formula  case  theory  remark  result
added Ga atom in a-Ta₄N  relaxed from the largest voids, site-averaged  RPBE on r2SCAN geometries  the same calculation in r2SCAN missed its lab check; a learned potential made the glass; single hops understate the barrier to diffusion  barrier of the easiest single hop 1.98 eV; solution energy at the easiest hop's saddle (against bulk Ga) 1.49 eV
added Ga atom in a-NbN  relaxed from the largest voids, site-averaged  PBEsol on r2SCAN geometries  the same calculation in r2SCAN missed its lab check; a learned potential made the glass; other atoms move most in some hops; single hops understate the barrier to diffusion  barrier of the easiest single hop 2.08 eV